Computed values

With B3LYP-D4/C-PCM, we obtain for the second intermediate in the aqueous cleavage of the Ge-O bond of Ge(OH)3-OSiH3 (a cluster model of SiGe's oxide) by OH⁻ (6 further explicit waters, etchant at 1 mol/L, associative path; at this point: adduct) a Ge-O bond distance (bond to the leaving group) of 1.912 Å.
Calculations on the fourth transition state in the aqueous cleavage of the Ge-O bond of Ge(OH)3-OSiH3 (a cluster model of SiGe's oxide) by water (2 further explicit waters, in pure water, associative path; at this point: Ge-O breaks) with B3LYP-D4/C-PCM yield a Ge-O bond distance (bond to the leaving group) of 2.453 Å and an absolute value of the imaginary frequency of 63 1/cm.
With B3LYP-D4/C-PCM, we obtain for INT3 of Ge-O bond cleavage in the Ge(OH)-OGeOH cluster model of GeO by HF in aqueous solution (3 further explicit waters, etchant at 1 mol/L, associative path; at this point: adduct) a Ge-O bond distance (bond to the leaving group) of 2.015 Å, a new Ge–F bond length of 1.867 Å and a ∠(new bond, bond to LG) of 91 degrees.
With B3LYP-D4/C-PCM, we obtain for the first transition state in the aqueous cleavage of the Ge-O bond of Ge(OH)3-OGe(OH)3 (a cluster model of GeO2) by oxalic acid (3 further explicit waters, etchant at 1 mol/L, associative path; at this point: Ge-O forms) a Ge-O bond distance (bond to the leaving group) of 1.784 Å, an absolute value of the imaginary frequency of 75 1/cm, a Ge-O distance (forming bond) of 2.491 Å and a ∠(incoming group···central atom–leaving group) of 85 degrees.